First-principles data

the 4-cation-layer unsupported (101) slab of anatase TiO2 (space group I41/amd) (2×1 lateral supercell (A = 39 Å²), top and bottom surfaces each carrying 4 H2O) was studied in one-shot HSE06 on r²SCAN+rVV10 orbitals and geometries (remark: not checked against measurements; these methods wrongly put other TiO2 phases below rutile), where its relative energy (bulk P42/mnm rutile plus free H2O at 0 K taken as zero) equals -248.7 meV per cation and its ΔE_bulk of the parent crystal vs. rutile (P42/mnm) equals -90.5 meV per cation.